First-principles data

When polar orthorhombic (Pca21) HfO$_2$ with Ti on 6.25% of the cation sites ((111) film at -1% biaxial strain, one quasi-random Hf30Ti2O64 cell, uniform polarization reversal with oxygen crossing the cation planes, through Pbcm) is calculated with DFT (LDA) (remark: not checked against measurements), the polarisation switching barrier is 142.2 meV per formula unit, the energy difference between the reversed and initial states at fixed dopant positions is -1.4 meV per formula unit and the P$_{sp}$ (half the switching charge along c) is 66.4 μC/cm². When polar orthorhombic HfO$_2$ containing Zr on 75% of the cation sites in a planar arrangement, adjacent cation planes normal to the a axis being filled in turn (stress-free, Zr24Hf8O64 cell, uniform polarization reversal with the polar and spacer layers swapping roles) is calculated with HSE06 on r2SCAN+rVV10 geometries (remark: not checked against measurements; may be too low, as this method's own top may lie elsewhere; another path to the same state is lower), the polarisation switching barrier is 51.4 meV per formula unit. We ran HSE06 on r2SCAN+rVV10 geometries on wz-Al$_{0.67}$Sc$_{0.33}$N alloyed with P at an anion fraction of 8.33% (stress-free, one quasi-random Al32Sc16P4N44 cell, uniform polarization reversal through the layered hexagonal structure) (remark: not checked against measurements) and found that its polarisation switching barrier is 193.2 meV per formula unit. When ZrO$_2$:Sr (Pca2₁, 3.12% cation-site substitution, 1.56% of O sites vacant for charge balance) ((001) film at -3% biaxial strain, one quasi-random Zr31SrO63 cell, uniform polarization reversal with oxygen crossing the cation planes, through Pbcm) is calculated with DFT (LDA) (remark: not checked against measurements), the polarisation switching barrier is 101.5 meV per formula unit, the energy difference between the reversed and initial states at fixed dopant positions is -0.2 meV per formula unit and the P$_{sp}$ (half the switching charge along c) is 63.8 μC/cm². We ran DFT-PBEsol on wurtzite Ga0.75Sc0.25N with Y on 4.17% of the cation sites (stress-free, one quasi-random Ga34Sc12Y2N48 cell, uniform polarization reversal through the layered hexagonal structure) (remark: not checked against measurements) and found that its polarisation switching barrier is 221.7 meV per formula unit and its energy difference between the reversed and initial states at fixed dopant positions is 3.4 meV per formula unit. We ran DFT-PBEsol on wurtzite Ga$_{0.75}$Sc$_{0.25}$N containing 16.7 at.% yttrium relative to total cations (stress-free, one quasi-random Ga28Sc12Y8N48 cell, lowest unconstrained path found for polarization reversal in 48 formula units) (remark: not checked against measurements) and found that its polarisation switching barrier is 55.7 meV per formula unit. We ran HSE06 on r2SCAN+rVV10 geometries on zinc- and molybdenum-codoped wurtzite GaN, with 6.25% and 2.08% of cation sites occupied, respectively (stress-free, one quasi-random Ga44Zn3MoN48 cell, uniform polarization reversal through the layered hexagonal structure) (remark: not checked against measurements) and found that its polarisation switching barrier is 430.0 meV per formula unit. When wurtzite AlN with Be on 8.33% of the cation sites and O on 8.33% of the anion sites (stress-free, one quasi-random Al44Be4N44O4 cell, uniform polarization reversal through the layered hexagonal structure) is calculated with DFT-PBEsol (remark: not checked against measurements), the polarisation switching barrier is 187.8 meV per formula unit, the energy difference between the reversed and initial states at fixed dopant positions is -0.7 meV per formula unit and the P$_{sp}$ (half the switching charge along c) is 132.7 μC/cm². We ran r2SCAN+rVV10 on polar orthorhombic (Pca21) HfO2 with Te on 3.12% of the cation sites (stress-free, one quasi-random Hf31TeO64 cell, uniform polarization reversal with oxygen crossing the cation planes, through Pbcm) (remark: not checked against measurements) and found that its polarisation switching barrier is 172.8 meV per formula unit, its energy difference between the reversed and initial states at fixed dopant positions is 0.0 meV per formula unit and its P$_{sp}$ (half the switching charge along c) is 69.8 μC/cm². We ran DFT (LDA) on magnesium- and titanium-codoped wurtzite AlN, with 8.33% and 8.33% of cation sites occupied, respectively ((0001) film at -3% biaxial strain, one quasi-random Al40Mg4Ti4N48 cell, lowest unconstrained path found for polarization reversal in 48 formula units) (remark: not checked against measurements) and found that its polarisation switching barrier is 93.3 meV per formula unit. When ZrO$_2$:Ba (Pca2₁, 3.12% cation-site substitution, 1.56% of O sites vacant for charge balance) ((111) film at +3% biaxial strain, one quasi-random Zr31BaO63 cell, uniform polarization reversal with the polar and spacer layers swapping roles) is calculated with DFT-PBEsol (remark: not checked against measurements), the polarisation switching barrier is 22.4 meV per formula unit, the energy difference between the reversed and initial states at fixed dopant positions is 11.7 meV per formula unit and the P$_{sp}$ (half the switching charge along c) is 40.4 μC/cm². We ran r2SCAN+rVV10 on polar orthorhombic (Pca21) Hf0.5Zr0.5O2 with Lu on 12.5% of the cation sites and Nb on 12.5% of the cation sites (stress-free, one quasi-random Hf12Zr12Lu4Nb4O64 cell, uniform polarization reversal with the polar and spacer layers swapping roles) (remark: not checked against measurements; another path to the same state is lower) and found that its polarisation switching barrier is 77.8 meV per formula unit. We ran DFT-PBEsol on ZrO$_2$:Y (Pca2₁, 6.25% cation-site substitution, 1.56% of O sites vacant for charge balance) ((111) film at +1% biaxial strain, one quasi-random Zr30Y2O63 cell, uniform polarization reversal with the polar and spacer layers swapping roles) (remark: not checked against measurements) and found that its polarisation switching barrier is 26.4 meV per formula unit, its energy difference between the reversed and initial states at fixed dopant positions is 13.6 meV per formula unit and its P$_{sp}$ (half the switching charge along c) is 45.6 μC/cm². When polar orthorhombic (Pca21) HfO$_2$ with C on 3.12% of the cation sites (stress-free, one quasi-random Hf31CO64 cell, uniform polarization reversal with oxygen crossing the cation planes, through Pbcm) is calculated with DFT-r2SCAN (remark: not checked against measurements), the polarisation switching barrier is 233.5 meV per formula unit, the energy difference between the reversed and initial states at fixed dopant positions is 0.0 meV per formula unit and the P$_{sp}$ (half the switching charge along c) is 71.2 μC/cm². We ran DFT-PBEsol on wurtzite Al0.75Sc0.25N with B on 8.33% of the cation sites ((0001) film at -3% biaxial strain, one quasi-random Al32Sc12B4N48 cell, uniform polarization reversal through the layered hexagonal structure) (remark: not checked against measurements) and found that its polarisation switching barrier is 313.7 meV per formula unit and its energy difference between the reversed and initial states at fixed dopant positions is -14.9 meV per formula unit. We ran DFT-r2SCAN on wurtzite AlN with Sc on 41.7% of the cation sites ((0001) film at +3% biaxial strain, one quasi-random Al28Sc20N48 cell, uniform polarization reversal through the layered hexagonal structure) (remark: not checked against measurements) and found that its polarisation switching barrier is 41.8 meV per formula unit and its energy difference between the reversed and initial states at fixed dopant positions is -1.5 meV per formula unit.